DFT results

crystal  symmetry  case  theory  remark  formation enthalpy [eV]
Cd4SSeTe2  P-4m2, tetragonal  neutral hydrogen in an interstitial position, 32-atom cell, from the pure elements  WC  doubtful: it includes the strain energy of another functional's geometry  1.27
AlMo5PtTi  Pmm2, orthorhombic  neutral aluminum-on-titanium antisite defect, 32-atom cell, from the pure elements  HSE06  doubtful: it includes the strain energy of another functional's geometry  0.52
CuMgO2  Cmme, orthorhombic  neutral missing oxygen atom (6-fold site), 32-atom cell, from the pure elements  PBEsol  -  3.78
Cu2LaO4S2Sb2  I4/mmm, tetragonal  neutral missing copper atom, 44-atom cell, from the pure elements  LDA  doubtful: it includes the strain energy of another functional's geometry  1.17
Fe2Ir9Rh  P4/mmm, tetragonal  neutral iridium-on-iron antisite defect, 48-atom cell, from the pure elements  r2SCAN  doubtful: the cell may not be fully relaxed  0.21
Ca2Rh3Zn  R-3m, rhombohedral  neutral missing calcium atom, 24-atom cell, from the pure elements  PBEsol  -  2.90
Al4Nb2Ni3Ru3  P1, triclinic  neutral niobium-on-ruthenium antisite defect (site 1 of 3), 36-atom cell, from the pure elements  HSE06  doubtful: it includes the strain energy of another functional's geometry  1.43
Co2Mn3O8  C2/m  neutral Mn-on-Co antisite, 26-atom cell, from the pure elements  r2SCAN+rVV10  doubtful: it includes the strain energy of another functional's geometry  -1.82
Hf5N5Zr  C2/m, monoclinic  neutral missing hafnium atom (site 1 of 3), 44-atom cell, from the pure elements  r2SCAN  -  2.19
HfInZr6  P-6m2, hexagonal  neutral missing zirconium atom (site 2 of 2), 24-atom cell, from the pure elements  HSE06  doubtful: it includes the strain energy of another functional's geometry  2.64
Pt9Sc2V  P4/mmm, tetragonal  neutral carbon in an interstitial position, 24-atom cell, from the pure elements  PET-OMat-S (machine-learned potential)  -  2.14
Sc4Ag2CuAl  R-3m  neutral Cu-on-Al antisite, 32-atom cell, from the pure elements  PBEsol  -  0.57
AgCu7  Cmmm, orthorhombic  neutral silver-on-copper antisite defect (site 2 of 3), 32-atom cell, Cu-rich  BLYP  doubtful: it includes the strain energy of another functional's geometry  0.18
AlIn2PSb2  P3m1, trigonal  neutral missing antimony atom (site 2 of 4), 48-atom cell, from the pure elements  r2SCAN  doubtful  2.13
Sr2In  P31m  neutral In interstitial, 27-atom cell, Sr-rich  r2SCAN  -  0.10
Mo3SnS6Se2  P3m1  neutral Se-on-Mo antisite (site 1 of 3), 36-atom cell, from the pure elements  SG4  doubtful: it includes the strain energy of another functional's geometry  4.72
MoSn3S4Te4  Cm  neutral Mo-on-Te antisite (3-fold site), 24-atom cell, from the pure elements  r2SCAN+SOC  doubtful: it includes the strain energy of another functional's geometry  1.79
InNbO4  Pnc2, orthorhombic  neutral indium-on-niobium antisite defect, 24-atom cell, from the pure elements  HSE06  -  8.95
BeHg3S4  Cm  neutral H interstitial, 32-atom cell, from the pure elements  r2SCAN  -  0.94
Cu2GePd6  P-62m, hexagonal  neutral oxygen in an interstitial position, 27-atom cell, from the pure elements  PBEsol  -  0.23
BaSrCa2Pt  P4/mmm  neutral B interstitial, 30-atom cell, from the pure elements  rev-vdW-DF2  doubtful: it includes the strain energy of another functional's geometry  1.51
Ge2PV6  P31m, trigonal  neutral missing vanadium atom (13-fold site), 27-atom cell, from the pure elements  LDA  doubtful: it includes the strain energy of another functional's geometry  2.47
CdTe4Zn3  P1, triclinic  neutral missing zinc atom (site 1 of 3), 32-atom cell, from the pure elements  r2SCAN+SOC  doubtful: it includes the strain energy of another functional's geometry  2.43
BiGa5Sr5  P-6m2, hexagonal  neutral missing strontium atom (14-fold site), 33-atom cell, from the pure elements  r2SCAN  -  0.54
TlIO3  R3m  neutral I vacancy, 45-atom cell, from the pure elements  PBEsol  -  5.39
LaScNi10  Pmmm  neutral La-on-Ni antisite (site 1 of 5), 24-atom cell, from the pure elements  PBEsol  -  1.45
Li5NbO5  C2/c  neutral Nb-on-Li antisite (site 1 of 3), 44-atom cell, from the pure elements  r2SCAN  -  3.56
Ta7W5  Cmmm, orthorhombic  neutral tantalum-on-tungsten antisite defect (next to 8 Ta), 24-atom cell, W-rich  AM05  doubtful: it includes the strain energy of another functional's geometry  0.33
AsGa2P  Pmc21, orthorhombic  neutral missing arsenic atom (site 1 of 2), 32-atom cell, from the pure elements  HSE06  doubtful: it includes the strain energy of another functional's geometry  3.58
InMgSc2  Fm-3m, cubic  neutral magnesium-on-scandium antisite defect, 32-atom cell, from the pure elements  r2SCAN  -  0.50
IrNi3Sc2  R-3m, rhombohedral  neutral missing scandium atom, 24-atom cell, from the pure elements  rMS-RPBEl  doubtful: it includes the strain energy of another functional's geometry  2.60
C3Nb2Zr  Immm, orthorhombic  neutral missing carbon atom (site 1 of 2), 30-atom cell, from the pure elements  SCAN+rVV10  doubtful: it includes the strain energy of another functional's geometry  0.28